Crystal, Symmetry, System, Theory, Remark, Adsorption energy of H2O on a metal or metalloid ion [eV], Adsorption energy of H2O on a metal or metalloid ion less that of NH3 [eV]
tetragonal titanium dioxide(110) surface, "I4/mmm, tetragonal", on: cation, r2SCAN+U, with the H2O split, -1.75, -0.62